zinc-blende SiGe by r²SCAN+SOC (remark: doubtful: it includes the strain energy of another functional's geometry) → relative energy E_rel (reference: Pmma structure) 3.32 meV atom⁻¹
silicon carbide (space group P-6m2) by non-SCC DFTB (tight binding) → relative energy E_rel (reference: Pmma structure) 913.5 meV atom⁻¹
bcc bismuth by r²SCAN+D3(BJ) (remark: doubtful: it includes the strain energy of another functional's geometry) → relative energy E_rel (reference: Pmma structure) 133.1 meV atom⁻¹
SnGe (space group P63mc) by PW91 (remark: doubtful: it includes the strain energy of another functional's geometry) → relative energy E_rel (reference: Pmma structure) -13.52 meV atom⁻¹